DFT results

According to MACE-MPA-0 (machine-learned potential), RhAg7 in No. 225 has a Voigt–Reuss–Hill shear modulus of 34.26 GPa, a VRH-averaged elastic modulus E of 92.09 GPa, a C11 of 122.6 GPa, a C12 of 86.17 GPa, a C44 of 52.19 GPa and a maximum phonon frequency at Γ (simulation cell) of 161.8 cm^-1.
At the MS0 level, CaYCo in No. 63 (in the ferromagnetic phase) shows a mean density of states in a window of roughly ±0.4 eV centred on EF of 0.875 states/eV per atom, a spin polarization near the Fermi level of -16.32 % and a highest spin moment of any atom of 1.451 μB.
At the RS-DDH level, spinel zinc gallium oxide in No. 227 (-0.8% [001] uniaxial strain) shows a calculated Eg (direct) of 5.161 eV.
According to GGA-PBEsol, AlInCr2O8 in P-3m1 has a C13 of 23.49 GPa, a C33 of 36.37 GPa, a C44 of 21.67 GPa, a Poisson's ratio (Voigt–Reuss–Hill average) of 0.331, a longitudinal wave speed cL in a polycrystal of 4.477 km/s and a polycrystalline shear wave velocity of 2.249 km/s.
According to MACE-MPA-0 (machine-learned potential), Sc2GaAlN4 in No. 82 (-1.5% [110] uniaxial strain) has a cell volume per atom of 12.8 Å³/atom.
According to WC, LaMn2GeSi in No. 107 (NSP calculation) has a calculated electronic band gap of 0.00 eV.
According to r²SCAN, Zr6C2O in No. 136 has a mean density of states in a window of roughly ±0.4 eV centred on EF of 0.545 states/eV per atom.
At the HSE level, Cs2InBiBr6 in Fm-3m (-1% biaxial strain in the (001) plane) shows a ρ_calc of 4.279 g/cm3, a mean distance to the closest neighbouring atom of 3.135 Å, a minimum first-shell distance around Bi of 2.848 Å, a longest Bi bond length in the first coordination shell of 2.863 Å and a (001) out-of-plane strain of 0.251 %.